With r²SCAN+rVV10 with HSE06 band edges, we obtain for the point defect Pd_Cd in cadmium telluride (CdTe) a highest stable charge q of 1 e.
With RPBE//rev-vdW-DF2, we obtain for the splitting of surface-bound HCOOH into surface-bound COOH and H on the iridium (111) surface already carrying 1.2 ethylcyclopentadienyl ligands per square nanometer (lateral cell area: 1.61 nm²) (remark: the reactant is unbound in this method, so this means little) a forward barrier E_a,fwd, referenced to the adsorbed reactant of 0.66 eV.
Calculations on vanadium diffusing interstitially in titanium nitride (Ti2N) [P42/mnm, no. 136] with DFT-r2SCAN (remark: not checked against measurements) yield an E_m along [001] of 0.40 eV, an E_m (3D) of 1.45 eV and a highest saddle-point energy along the V diffusion path relative to bulk V of 5.13 eV.
Calculations on a Zn atom (bonded to 5 O at 1.96 to 2.15 Å) in In-Zn-O in the amorphous phase (In:Zn at. ratio 5:1) (pristine, quenched model 6) with r²SCAN with semicore states (remark: such values missed their lab check; a learned potential made the glass; the sign means little, as η is near 1) yield a ⁶⁷Zn quadrupolar coupling constant C_Q of 10.6 MHz.
Calculations on the dissociation step *SiCl2(CH3)2 → *SiCl2CH3 + *CH3 on the (111) facet of Cu with harmonic transition-state theory on RPBE//rev-vdW-DF2 (remark: the reactant is unbound in this method, so this means little) yield a log₁₀ of the forward rate constant k_f (s⁻¹) at 200 °C of -15.6, a log₁₀ of the forward rate constant k_f (s⁻¹) at 300 °C of -10.6 and a log₁₀ of the forward rate constant k_f (s⁻¹) at 400 °C of -7.0.
With rev-vdW-DF2, we obtain for solid Zr(C16H29Si)(C7H7) (C16H29Si has SMILES Cc1c(C(C)C)c(C(C)C)c(C)[c-]1[Si](C)(C)C, C7H7 has SMILES C1=CC=C[CH-]C=C1) (molecular crystal, space group Cmce, 4 formula units per primitive cell) an average Zr–C bond length of 2.419 Å, a nearest C–H distance between neighboring molecules of 2.71 Å, an intermolecular d_min(H···H) of 2.19 Å and an intermolecular d_min(C···C) of 3.49 Å.
With HSE06 on r²SCAN geometries, we obtain for an O atom (bonded to 4 Zn; 3.55 Å from the defect) at an O vacancy (charge 0; the missing O was bonded to 4 Zn; nearest metals Zn at 1.6 Å, Zn at 1.8 Å, Zn at 1.9 Å, Zn at 2.1 Å and Zn at 3.5 Å) in amorphous In-Zn oxide (In:Zn = 1:3) (remark: such values missed their lab check; a learned potential made the glass) a nuclear quadrupole coupling constant C_Q of ¹⁷O of -2.89 MHz.
With LDA on r²SCAN+rVV10 geometries, we obtain for a self-supporting (101)-cut sheet of tetragonal anatase (I41/amd) TiO2 made up of 4 layers of cations (p(2×1), 1 × (3 O → 2 N) per face per 39 Å² cell) (remark: not checked against measurements; these methods wrongly put other TiO2 phases below rutile) an energy with respect to rutile-structured (P42/mnm) bulk and isolated gas-phase NH3 and H2O at 0 K of 824.1 meV per cation and a total energy of the uncleaved crystal relative to that of bulk rutile (space group P42/mnm) of -35.8 meV per cation.
Calculations on pseudomorphic Os on bare cubic TaN(100) with r²SCAN+rVV10 (remark: this method missed its lab check on wetting; depends on the slab's thickness, as the crystal is unstable; includes a change of the substrate itself; a soft, vacancy-free slab, unlike the real crystal) yield a differential formation energy per atom of monolayer 2 (reference: unstrained bulk metal) of 0.68 eV.
With r²SCAN-D4/SMD//B3LYP-D4, we obtain for the aqueous cleavage of the Si-N bond of the silicon oxynitride cluster model Si(OSiH3)(NH2)2-NHSiH3 by HF with H3PO4 (3 additional explicit water molecules, 1 M preassociated etchant, alternative associative pathway, not the lowest path found) (remark: this method missed its lab check; ωB97M-V's Si-N barriers are far below those from measured etch rates) a ΔG‡(25 °C, largest rise from reactants or any earlier minimum) of 45.9 kJ/mol.
Calculations on the Ta_Zr–Y_Zr pair in monoclinic ZrO2 (in the q = 0 charge state) with DFT-r2SCAN (remark: such values missed their lab check, which had only other elements) yield an initial-state Zr 3d core-level shift ΔE_B with respect to the perfect crystal for the atom at 2.8 Å from the defect centre of 0.05 eV.
Calculations on a Ga atom (bonded to 4 O at 1.82 to 1.93 Å) in In-Ga-O in the amorphous phase (In:Ga at. ratio 2:1) (pristine, quenched model 4) with r²SCAN with semicore states (remark: such values missed their lab check; a learned potential made the glass) yield a ⁷¹Ga C_Q of -19.8 MHz.
Calculations on a Hf atom (bonded to 6 O at 2.06 to 2.42 Å; 2.1 Å from the defect's centre; 6.8 Å into the amorphous HfO2 from the interface) at an O vacancy (charge 0; 5.3 Å into the amorphous HfO2 from the interface) in a stack of Si(001)–HfO2 interface with HSE06 ΔSCF (remark: atoms' shifts narrowly missed their lab check; one small model of the interface; the frozen core made Hf's shifts 21% too large in test molecules) yield a Hf 4f CLS vs. the same atom with the defect absent of -0.53 eV.
With r²SCAN-D4/SMD//B3LYP-D4 with no outer waters, we obtain for the aqueous conversion of [V(C3H2O4)(H2O)4]⁺ (octahedral, triplet, ligand bound by 2 carboxyl O) to [V(C3H3O4)(OH)(H2O)4]⁺ (octahedral, triplet, ligand bound by 1 carboxyl O, protonated at carboxyl O) (balanced by liquid water; ligand, in any protonation state: malonate) (remark: not checked against measurements) a ΔG⦵ at 25 °C of 7.9 kJ/mol.
Calculations on the point defect Mg_Sc in C-type Sc2O3 (Sc site type: 6 × O at mean 2.12 Å, spin polarization 1 μB at q = 0 and 0 μB at q = -1, metastable minimum used for q = -1) with HISS (remark: the same atoms are lower as another defect; the carrier changes its orbital on the way; from an extrapolated curve; such barriers missed their lab check, and real ones can be far lower) yield a classical hole trapping barrier from configuration-coordinate potential energy curves, defect charge -1 before capture of 0.00 eV.
With transition-state theory on HSE06-D3(BJ)//r²SCAN+rVV10, we obtain for the reaction O-Zr(C5H5)(NMe2)2* + H2O → O-Zr(C5H5)(NMe2)(OH)* + HNMe2 (co-reactant's ligand exchange; following O-H* + ZrCp(NMe2)3 → O-Zr(C5H5)(NMe2)2* + HNMe2; the grafted Zr is bonded to one O and one OH of the surface) on hydroxylated (0001) surface of hexagonal La2O3 with 10.0 OH groups per nm² (lateral cell area of 1.20 nm²) (remark: r2SCAN+rVV10 missed its lab check on barriers; the barrier may be largely the molecule's release from another site) a log₁₀ of the rate of crossing the barrier from the gas, per free site, in s⁻¹, at p = 1 Torr and T = 400 °C of 4.9, a lg(k/s⁻¹), adsorbed state → TS, at 100 °C of 7.1, a lg(k/s⁻¹), adsorbed state → TS, at 200 °C of 8.4, a lg(k/s⁻¹), adsorbed state → TS, at 300 °C of 9.3 and a lg(k/s⁻¹), adsorbed state → TS, at 400 °C of 9.9.
Calculations on a Ga atom (bonded to 4 O; 3.69 Å from the defect) at an O vacancy (charge 0; the missing O was bonded to 1 In and 2 Ga; nearest metals Ga at 1.6 Å, Ga at 2.1 Å, In at 2.2 Å, Ga at 3.0 Å and Ga at 3.3 Å) in amorphous In-Ga oxide (In:Ga = 1:5) with DFT-r2SCAN (remark: such values missed their lab check; a learned potential made the glass; the sign means little, as η is near 1) yield a ⁷¹Ga C_Q of 20.7 MHz and an asymmetry parameter η of the electric field gradient tensor of 0.94.
Calculations on CH3CH(CH3)OH adsorbed on a Ru(0001) slab already carrying 3.1 Me-amd per nm² (1.59 nm² cell, Me-amd: N,N'-dimethylacetamidinate) with rev-vdW-DF2 yield a Bader charge on the adsorbate (net) of -0.01 e, a Δφ on adsorption of -0.01 eV and a highest harmonic vibrational frequency of the adsorbate of 3637 cm^-1.
With harmonic transition-state theory on rev-vdW-DF2, we obtain for the reaction OH* → H* + O* on Al/Rh-terminated RhAl(110) precovered with 8.9 O per nm² (1.01 nm² cell) (remark: this method missed its lab check on clean surfaces' barriers; the surface itself rearranges; the layer rearranges into a higher form than its reference, and a lower one may exist; the barrier may be too high, as the path starts above the reactants' lowest state; may include a further rebuilding of the surface) a log10 of the reverse rate constant in s⁻¹ at 300 °C, per site at unit coverages of 4.6.
With PBEsol on HSE06 geometries, we obtain for the point defect Ti_i in Ge (at the measured lattice, charge +1, spin 3/2, about Td symmetry, nucleus: Ti with 10 Ge at 2.57 to 2.88 Å, part of the defect and with the most spin) (remark: not checked against measurements) a ⁴⁷Ti QCC of 0.00 MHz.
Calculations on GaN in the flat-layer P6_3/mmc-type hexagonal structure (planarity imposed), with Zn on 8.33% and Si on 8.33% of cation sites (lattice-matched in plane to wurtzite (0001), biaxially strained by -2%, one SQS supercell (Ga40Zn4Si4N48)) with r²SCAN+rVV10 yield a Bader charge of Ga (average) of 1.68 e, a Bader charge of Zn (average) of 1.08 e, a Bader charge of Si (average) of 3.16 e and a Bader charge of N (average) of -1.75 e.
Calculations on the Si_As–Si_As pair in gallium arsenide (GaAs) (q = -1, S = 1/2, approximately C_2v symmetry) with DD-PBE0 on HSE06 geometries (remark: probably depends on the cell's size) yield a sum of As atomic spin populations of 0.53 electrons, a sum of Ga atomic spin populations of 0.24 electrons and a sum of Si atomic spin populations of 0.23 electrons.
With DFT-r2SCAN, we obtain for an unsupported 1.12-nm-thick nanosheet with (110) faces, made of hafnium nitride (HfN) [Fm-3m, no. 225] (7 atomic layers thick, [001] transport direction, T = 300 K) (remark: not checked against measurements; magnetic here, unlike the bulk, perhaps spuriously) a conductance per unit width in the ballistic limit of 11.6 G₀/nm, a Sharvin conductance per unit area of 0.807 ×10¹⁵ S/m², a ballistic conductance per unit area relative to bulk of 0.753, an electrical conductivity normalized to the bulk value for the same constant relaxation time of 0.579 and a ratio of majority-spin to total ballistic conductance of 51 %.
Calculations on a surface Ta atom (bonded to H and 10 Ta, and to Si of the adsorbate; 0.1 Å above the adsorbate-free surface's top heavy atom) beside the adsorbed product of the step SiH2Cl* → SiH2* + Cl* (earlier: SiH2Cl2 dissociates at its bond to Cl) on pristine tantalum (110) substrate (at a coverage of 0.81/nm²) with r²SCAN ΔSCF on r²SCAN+rVV10 geometries (remark: its lab check passed, but had no case like this; the product may have lower forms) yield a binding energy of the Ta 4f7/2 photoemission line (zero at the Fermi level, calibrated using one measured line) of 21.97 eV, an E_B(Ta 4f7/2) − E_B(substrate Ta 4f7/2) of 0.40 eV, a Ta 4f7/2 CLS in the initial-state approximation, relative to the substrate peak of 0.44 eV and a Ta 4f7/2 XPS shift due to final-state effects, measured from the substrate's own peak of -0.04 eV.
Calculations on a Ga atom (bonded to 5 O; to 4 O without the defect; 2.64 Å from the defect) at an O vacancy (charge 0; the missing O was bonded to 3 Ga; nearest metals Ga at 1.6 Å, Ga at 2.5 Å, Zn at 2.6 Å, Ga at 2.6 Å and Ga at 3.3 Å) in amorphous phase of In-Ga-Zn-O with 1:3:2 cation stoichiometry with DFT-r2SCAN (remark: such values missed their lab check; a learned potential made the glass) yield a ⁷¹Ga C_Q of -16.1 MHz and an asymmetry parameter η of the electric field gradient tensor of 0.58.
With G0W0@ωB97X-D3(BJ)//ωB97X-D3(BJ), we obtain for gaseous Co(acac)(C2H4) (name: (acetylacetonato)(ethylene)cobalt) (remark: not checked against measurements) a binding energy of occupied level 19, counted from the highest, with levels of like energy grouped of 12.8 eV, a binding energy of occupied level 20, counted from the highest, with levels of like energy grouped of 12.9 eV, a binding energy of occupied level 21, counted from the highest, with levels of like energy grouped of 12.9 eV, a binding energy of occupied level 22, counted from the highest, with levels of like energy grouped of 12.9 eV, a binding energy of occupied level 23, counted from the highest, with levels of like energy grouped of 13.5 eV and a binding energy of occupied level 24, counted from the highest, with levels of like energy grouped of 13.7 eV.
Calculations on the breakup of surface-bound Rh(CH2CHCH2)3 into adsorbed Rh(CH2CHCH2)2 and CH2CHCH2 fragments on the (211) face of rhodium already carrying 7.3 CO per square nanometer (lateral cell area: 1.78 nm²) with harmonic transition-state theory on r²SCAN+rVV10//rev-vdW-DF2 (remark: the same calculation in rev-vdW-DF2 missed its lab check on clean surfaces' barriers; an adsorbed state may be short-lived; the slab's lower magnetic state isn't used; may be too fast, as any rise to the separated fragments isn't counted) yield a log₁₀ of the forward rate constant k_f (s⁻¹) at 200 °C of 12.5, a log₁₀ of the forward rate constant k_f (s⁻¹) at 300 °C of 12.5 and a log₁₀ of the forward rate constant k_f (s⁻¹) at 400 °C of 12.5.
With LDA on r²SCAN+rVV10 geometries, we obtain for a short-circuited Pt(111)/wurtzite AlN(0001)/Pt(111) capacitor (8 cation planes thick, fcc Pt strained to fit the film, abrupt single-domain model, with 2/3 N added for each outermost cation at its top interface, polarized away from the top interface) (remark: not checked against measurements; an electrode reconstructed) a normal component of the electric field within the film (negative if directed against the polarisation) of -1.8 MV/cm.
Calculations on interstitial H in amorphous In-Zn oxide (In:Zn = 2:1) (168-atom sample no. 5) with HISS + transition-state theory with r²SCAN prefactors (remark: a learned potential made the glass; the activation energy is too high, to judge by measurements) yield a log D_0 (base 10, D_0 in cm²/s) from the Arrhenius relation D = D_0 exp(-E_a/kT), q = +1, 100 to 400 °C of -0.8.
Calculations on the gas-phase ion-pair formation e⁻ + TeMe(OSiMe3) → TeMe⁻ + OSiMe3⁺ (rearranged) + e⁻ with r²SCAN-D4//ωB97X-D3(BJ) (remark: not checked against measurements) yield a 0 K thermochemical threshold energy of 7.11 eV.
With DFT-PBEsol, we obtain for the Ta monomer on monolayer MoSe2 (no chemical reaction with the support) (remark: the same calculation in r2SCAN+rVV10 missed its lab check; rests on an intact structure that is metastable against reacting with the surface) an adsorption energy relative to the isolated gas-phase atom (positive = exothermic) of 2.84 eV.
Calculations on the pre-reaction complex of the gas-phase protolysis ZrF4 + CH3CH(CH3)OH → Zr(CH3CH(CH3)O)F3 + HF (S = 0) with PW6B95-D3(BJ)//ωB97X-D3(BJ) (remark: not checked against measurements) yield a H − H(separated reactants) at 298 K of -86.0 kJ/mol.